C16H20N8O8Zn [P-1]
functional: r2SCAN+rVV10
average Bader volume per Zn atom: 9.4 Å³
average Bader volume per C atom: 8.9 Å³
average Bader volume per O atom: 18.2 Å³
average Bader volume per N atom: 14.1 Å³
average Bader volume per H atom: 3.8 Å³

KAs [No. 19]
functional: r2SCAN+rVV10
average Bader volume per K atom: 23.0 Å³
average Bader volume per As atom: 37.9 Å³

Mg7Ba2H18 [No. 2]
functional: r2SCAN meta-GGA
average Bader volume per Ba atom: 25.8 Å³
average Bader volume per Mg atom: 5.8 Å³
average Bader volume per H atom: 12.0 Å³

C10H11N3O3 [No. 2]
functional: r2SCAN+rVV10
average Bader volume per C atom: 9.1 Å³
average Bader volume per H atom: 6.1 Å³
average Bader volume per O atom: 16.2 Å³
average Bader volume per N atom: 11.6 Å³